Computed values

When a strontium substitutional on lanthanum in monoclinic LaAl3O6 (lanthanum aluminum oxide) [C2/c] (1 out of 4) is calculated with DD-RSH-CAM, the computed maximum bandgap in the neighbourhood of the Fermi energy is 3.306 eV, the computed occupied-unoccupied gap is 3.272 eV, the net spin magnetisation per cell is 1 μB and the largest atomic spin magnetic moment is 0.472 μB.
We ran PBE0-1/3 on a neutral Sr-on-Mn antisite in Sr2MnSi2O7 [P-421m] (48-atom cell) and found that its computed maximum bandgap in the neighbourhood of the Fermi energy is 5.586 eV, its computed occupied-unoccupied gap is 5.586 eV, its net spin magnetisation per cell is 15 μB and its largest atomic spin magnetic moment is 4.276 μB.
We ran r2SCAN+rVV10 on monoclinic K2PbZrTe4 (potassium lead zirconium telluride) [P2/m] and found that its computed maximum bandgap in the neighbourhood of the Fermi energy is 0.400 eV and its computed occupied-unoccupied gap is 0.400 eV.
We ran TASK on cubic Sr2CoTaO6 (strontium cobalt tantalum oxide) [Fm-3m] and found that its computed maximum bandgap in the neighbourhood of the Fermi energy is 1.451 eV and its computed occupied-unoccupied gap is 1.451 eV.